{"compound": "zinc-blende BP", "space_group": "F4̄3m, #216", "system": "gold in an interstitial position (Auᵢ)", "method": "r2SCAN with HSE06 band edges", "remark": "a lower state may be missing", "zero phonon line (hole capture at charge 0) [eV]": 1.44, "relaxation energy (hole capture at charge 0) [eV]": 0.37, "mean phonon energy (hole capture at charge 0) [meV]": 31, "lower bound on the Huang Rhys factor (hole capture at charge 0)": 11.9, "classical barrier to nonradiative capture (hole capture at charge 0) [eV]": 0.77, "emission width at 300 K (hole capture at charge 0) [eV]": 0.34}
{"compound": "rutile GeO₂", "system": "rhodium substituting for germanium (RhGe)", "method": "HSE", "zero phonon line (hole capture at charge -1) [eV]": 1.92, "relaxation energy (hole capture at charge -1) [eV]": 0.71, "mean phonon energy (hole capture at charge -1) [meV]": 90, "lower bound on the Huang Rhys factor (hole capture at charge -1)": 7.9, "classical barrier to nonradiative capture (hole capture at charge -1) [eV]": 0.53, "emission peak if radiative (hole capture at charge -1) [eV]": 1.22}
{"compound": "ordered Ga₀.₂₅Al₀.₇₅P", "space_group": "P4̄3m, #215", "system": "germanium substituting for gallium (GeGa), alloy with ordered site occupancies", "method": "HSE", "remark": "this method missed its lab check on levels", "zero phonon line (hole capture at charge 0) [eV]": 2.13, "relaxation energy (hole capture at charge 0) [eV]": 0.14, "mean phonon energy (hole capture at charge 0) [meV]": 45, "lower bound on the Huang Rhys factor (hole capture at charge 0)": 3.0, "classical barrier to nonradiative capture (hole capture at charge 0) [eV]": 7.25, "emission peak if radiative (hole capture at charge 0) [eV]": 1.99}
{"compound": "tetragonal BaTiO3", "space_group": "P4mm", "system": "Pd on Ba's site", "method": "HSE", "remark": "the perfect host is probably unstable at 0 K", "zero phonon line (electron capture at charge +1) [eV]": 2.43, "relaxation energy (electron capture at charge +1) [eV]": 1.07, "mean phonon energy (electron capture at charge +1) [meV]": 66, "lower bound on the Huang Rhys factor (electron capture at charge +1)": 16.1, "classical barrier to nonradiative capture (electron capture at charge +1) [eV]": 0.43, "emission peak if radiative (electron capture at charge +1) [eV]": 1.36}
{"compound": "InAl3As4", "space_group": "P-43m", "system": "Pd on Al's site, an ordered alloy", "method": "r2SCAN with HSE06 band edges", "remark": "may be too deep", "zero phonon line (electron capture at charge 0) [eV]": 1.23, "relaxation energy (electron capture at charge 0) [eV]": 0.18, "mean phonon energy (electron capture at charge 0) [meV]": 25, "lower bound on the Huang Rhys factor (electron capture at charge 0)": 7.1, "classical barrier to nonradiative capture (electron capture at charge 0) [eV]": 1.54, "emission width at 300 K (electron capture at charge 0) [eV]": 0.24}
{"compound": "ordered AlSb₀.₅As₀.₅", "space_group": "P4̄m2, #115", "system": "tantalum substituting for aluminum (TaAl), alloy with ordered site occupancies", "method": "DD-RSH-CAM", "zero phonon line (electron capture at charge +1) [eV]": 0.86, "relaxation energy (electron capture at charge +1) [eV]": 0.12, "mean phonon energy (electron capture at charge +1) [meV]": 32, "lower bound on the Huang Rhys factor (electron capture at charge +1)": 3.8, "classical barrier to nonradiative capture (electron capture at charge +1) [eV]": 1.12, "emission peak if radiative (electron capture at charge +1) [eV]": 0.74}
{"compound": "normal spinel MgAl₂O₄", "system": "sulfur substituting for oxygen (SO)", "method": "r2SCAN with HSE06 band edges", "zero phonon line (electron capture at charge +1) [eV]": 5.44, "relaxation energy (electron capture at charge +1) [eV]": 1.24, "mean phonon energy (electron capture at charge +1) [meV]": 74, "lower bound on the Huang Rhys factor (electron capture at charge +1)": 16.7, "classical barrier to nonradiative capture (electron capture at charge +1) [eV]": 3.54, "emission width at 300 K (electron capture at charge +1) [eV]": 0.76}
{"compound": "cubic La₂O₃", "system": "tungsten substituting for lanthanum (WLa), 24d site, 6-fold O coordination, mean distance 2.45 Å", "method": "DD-RSH-CAM", "zero phonon line (hole capture at charge +2) [eV]": 4.03, "relaxation energy (hole capture at charge +2) [eV]": 1.24, "mean phonon energy (hole capture at charge +2) [meV]": 75, "lower bound on the Huang Rhys factor (hole capture at charge +2)": 16.4, "classical barrier to nonradiative capture (hole capture at charge +2) [eV]": 1.57, "emission peak if radiative (hole capture at charge +2) [eV]": 2.79}
{"compound": "ordered ZnSe₀.₂₅S₀.₇₅", "space_group": "P4̄3m, #215", "system": "chromium in an interstitial position (Crᵢ), alloy with ordered site occupancies", "method": "HSE", "remark": "a lower state may be missing; this method missed its lab check on levels", "zero phonon line (electron capture at charge +2) [eV]": 1.94, "relaxation energy (electron capture at charge +2) [eV]": 0.58, "emission peak if radiative (electron capture at charge +2) [eV]": 1.36, "emission width at 300 K (electron capture at charge +2) [eV]": 0.42}
{"compound": "ordered Ga₀.₇₅Al₀.₂₅P", "space_group": "P4̄3m, #215", "system": "cobalt substituting for aluminum (CoAl), alloy with ordered site occupancies", "method": "HSE", "remark": "this method missed its lab check on levels", "zero phonon line (electron capture at charge 0) [eV]": 1.99, "relaxation energy (electron capture at charge 0) [eV]": 0.17, "mean phonon energy (electron capture at charge 0) [meV]": 31, "lower bound on the Huang Rhys factor (electron capture at charge 0)": 5.3, "classical barrier to nonradiative capture (electron capture at charge 0) [eV]": 5.00, "emission peak if radiative (electron capture at charge 0) [eV]": 1.82}
{"compound": "luzonite Ga₀.₇₅Al₀.₂₅As", "space_group": "P4̄3m, #215", "system": "potassium substituting for gallium (KGa), alloy with ordered site occupancies", "method": "HSE", "remark": "a charge may not be stable", "zero phonon line (electron capture at charge -1) [eV]": 0.90, "relaxation energy (electron capture at charge -1) [eV]": 0.35, "mean phonon energy (electron capture at charge -1) [meV]": 15, "lower bound on the Huang Rhys factor (electron capture at charge -1)": 23.9, "classical barrier to nonradiative capture (electron capture at charge -1) [eV]": 0.21, "emission peak if radiative (electron capture at charge -1) [eV]": 0.55}
{"compound": "cristobalite-like GeSe₂", "space_group": "I4̄2d, #122", "system": "tantalum in an interstitial position (Taᵢ)", "method": "HSE", "remark": "a lower state may be missing; a charge may not be stable; this method missed its lab check on levels", "zero phonon line (hole capture at charge 0) [eV]": 1.32, "relaxation energy (hole capture at charge 0) [eV]": 0.34, "emission peak if radiative (hole capture at charge 0) [eV]": 0.97, "emission width at 300 K (hole capture at charge 0) [eV]": 0.32}
{"compound": "Y₃Al₅O₁₂ garnet", "system": "barium substituting for aluminum (BaAl), 24d site, 4-fold O coordination, mean distance 1.77 Å", "method": "r2SCAN with HSE06 band edges + a polaron self-interaction correction", "remark": "a lower state may be missing; a charge may not be stable; this method missed its lab check on levels", "zero phonon line (electron capture at charge 0) [eV]": 4.06, "relaxation energy (electron capture at charge 0) [eV]": 1.43, "mean phonon energy (electron capture at charge 0) [meV]": 68, "lower bound on the Huang Rhys factor (electron capture at charge 0)": 20.9, "classical barrier to nonradiative capture (electron capture at charge 0) [eV]": 1.21, "emission width at 300 K (electron capture at charge 0) [eV]": 0.79}
{"compound": "ordered Mg₀.₅Zn₀.₅Se", "space_group": "P4̄m2, #115", "system": "arsenic substituting for magnesium (AsMg), alloy with ordered site occupancies", "method": "HSE", "zero phonon line (hole capture at charge 0) [eV]": 1.99, "relaxation energy (hole capture at charge 0) [eV]": 0.99, "mean phonon energy (hole capture at charge 0) [meV]": 16, "lower bound on the Huang Rhys factor (hole capture at charge 0)": 63.0, "classical barrier to nonradiative capture (hole capture at charge 0) [eV]": 0.25, "emission peak if radiative (hole capture at charge 0) [eV]": 1.00}
{"compound": "orthorhombic Ta₃N₅", "system": "iron in an interstitial position (Feᵢ)", "method": "DD-RSH-CAM", "remark": "a lower state may be missing; this method missed its lab check on levels", "zero phonon line (electron capture at charge +3) [eV]": 1.55, "relaxation energy (electron capture at charge +3) [eV]": 0.50, "mean phonon energy (electron capture at charge +3) [meV]": 68, "lower bound on the Huang Rhys factor (electron capture at charge +3)": 7.4, "classical barrier to nonradiative capture (electron capture at charge +3) [eV]": 0.55, "emission peak if radiative (electron capture at charge +3) [eV]": 1.05}
{"compound": "ordered GeSe₀.₂₅S₀.₇₅", "space_group": "P1̄, #2", "system": "niobium substituting for germanium (NbGe), alloy with ordered site occupancy, 2i crystallographic site with 3 adjacent sulfur atoms, 2.44 Å away on average", "method": "r2SCAN+rVV10 with HSE06 band edges", "zero phonon line (electron capture at charge +1) [eV]": 1.15}
{"compound": "B-Ta₂O₅", "system": "iron substituting for tantalum (FeTa)", "method": "r2SCAN with HSE06 band edges", "remark": "a charge may not be stable; this method missed its lab check on levels", "zero phonon line (electron capture at charge -1) [eV]": 3.12, "relaxation energy (electron capture at charge -1) [eV]": 1.26, "mean phonon energy (electron capture at charge -1) [meV]": 83, "lower bound on the Huang Rhys factor (electron capture at charge -1)": 15.2, "classical barrier to nonradiative capture (electron capture at charge -1) [eV]": 0.69, "emission width at 300 K (electron capture at charge -1) [eV]": 0.79}
{"compound": "ordered In₀.₂₅Al₀.₇₅P", "space_group": "P4̄3m, #215", "system": "zirconium substituting for aluminum (ZrAl), alloy with ordered site occupancies", "method": "DD-RSH-CAM", "remark": "this method missed its lab check on levels", "zero phonon line (hole capture at charge 0) [eV]": 1.71, "relaxation energy (hole capture at charge 0) [eV]": 0.14, "mean phonon energy (hole capture at charge 0) [meV]": 43, "lower bound on the Huang Rhys factor (hole capture at charge 0)": 3.4, "classical barrier to nonradiative capture (hole capture at charge 0) [eV]": 4.26, "emission peak if radiative (hole capture at charge 0) [eV]": 1.57}
{"compound": "YAl₃N₄", "space_group": "Cm, #8", "system": "erbium substituting for yttrium (ErY), alloy with ordered site occupancies", "method": "DD-RSH-CAM", "zero phonon line (electron capture at charge +1) [eV]": 3.13, "relaxation energy (electron capture at charge +1) [eV]": 0.98, "mean phonon energy (electron capture at charge +1) [meV]": 60, "classical barrier to nonradiative capture (electron capture at charge +1) [eV]": 1.18, "emission peak if radiative (electron capture at charge +1) [eV]": 2.15, "emission width at 300 K (electron capture at charge +1) [eV]": 0.63}
{"compound": "tetragonal PbTiO3", "space_group": "P4mm", "system": "Er on Pb's site", "method": "HSE", "remark": "this method missed its lab check on levels", "zero phonon line (hole capture at charge 0) [eV]": 2.85, "relaxation energy (hole capture at charge 0) [eV]": 0.85, "mean phonon energy (hole capture at charge 0) [meV]": 79, "lower bound on the Huang Rhys factor (hole capture at charge 0)": 10.8, "classical barrier to nonradiative capture (hole capture at charge 0) [eV]": 1.18, "emission peak if radiative (hole capture at charge 0) [eV]": 2.00}
{"compound": "ZrSiO₄", "space_group": "I4₁/amd, #141", "system": "silver substituting for silicon (AgSi)", "method": "HSE", "zero phonon line (electron capture at charge -1) [eV]": 3.66, "relaxation energy (electron capture at charge -1) [eV]": 0.89, "mean phonon energy (electron capture at charge -1) [meV]": 85, "lower bound on the Huang Rhys factor (electron capture at charge -1)": 10.5, "classical barrier to nonradiative capture (electron capture at charge -1) [eV]": 2.16, "emission peak if radiative (electron capture at charge -1) [eV]": 2.77}
{"compound": "rutile MgF2", "space_group": "P42/mnm", "system": "Mn on Mg's site", "method": "r2SCAN with HSE06 band edges", "remark": "this method missed its lab check on levels", "zero phonon line (electron capture at charge +1) [eV]": 5.79, "relaxation energy (electron capture at charge +1) [eV]": 2.28, "mean phonon energy (electron capture at charge +1) [meV]": 70, "lower bound on the Huang Rhys factor (electron capture at charge +1)": 32.7, "classical barrier to nonradiative capture (electron capture at charge +1) [eV]": 1.36, "emission width at 300 K (electron capture at charge +1) [eV]": 1.00}
{"compound": "In3AlAs4", "space_group": "P-43m", "system": "Nb on In's site, an ordered alloy", "method": "HSE", "zero phonon line (hole capture at charge 0) [eV]": 0.54, "relaxation energy (hole capture at charge 0) [eV]": 0.12, "emission peak if radiative (hole capture at charge 0) [eV]": 0.42, "emission width at 300 K (hole capture at charge 0) [eV]": 0.18}
{"compound": "ceria (CeO₂)", "space_group": "Fm3̄m, #225", "system": "iron in an interstitial position (Feᵢ)", "method": "DD-RSH-CAM", "remark": "a lower state may be missing; this method missed its lab check on levels", "zero phonon line (electron capture at charge +3) [eV]": 2.61, "relaxation energy (electron capture at charge +3) [eV]": 1.00, "mean phonon energy (electron capture at charge +3) [meV]": 60, "classical barrier to nonradiative capture (electron capture at charge +3) [eV]": 0.65, "emission peak if radiative (electron capture at charge +3) [eV]": 1.61, "emission width at 300 K (electron capture at charge +3) [eV]": 0.64}